Simulation summary

## otherwise H-terminated Si(110), reaction NH3(g) → NH2* + H* (dissociative adsorption) at two bonded surface atoms (bare Si and bare Si), periodic surface cell, 1.25 nm²
transition-state theory on r2SCAN+rVV10 results
remark: this method missed its lab check on barriers
log10 of the gas-surface reaction rate in s⁻¹ per free site at a reactant gas pressure of 1 Torr and 800 °C: 4.8
log10 of the gas-surface reaction rate in s⁻¹ per free site at a reactant gas pressure of 1 Torr and 1000 °C: 4.5
log10[k(400 °C)/s⁻¹], starting from the adsorbed state: 6.5
log10[k(600 °C)/s⁻¹], starting from the adsorbed state: 8.0
log10[k(800 °C)/s⁻¹], starting from the adsorbed state: 9.0
log10[k(1000 °C)/s⁻¹], starting from the adsorbed state: 9.6